First-principles data

Co3 Ga3 Mn3 Nb2 Ta1 in Imm2, no. 44
functional: r²SCAN
mean atomic volume: 12.8 Å^3/atom

Ag3 Ca2 La1 in P4/mmm, no. 123
functional: SevenNet-0 (machine-learned potential)
wavenumber of the lowest-lying optical phonon at the Brillouin zone centre (negative if imaginary): 43.53 cm⁻¹

In1 Ir2 Zr1 in Pmmm, no. 47
functional: PBEsol
theoretical band-gap energy: 0.00 eV

ordered Mg0.5Zn0.5O in Cmmm, no. 65, external pressure of 3 GPa
functional: HSE06
theoretical band-gap energy: 3.83 eV
expt.: Mg0.5Zn0.5O (alloy): band gap = 4.5 eV (film, metastable solid solution)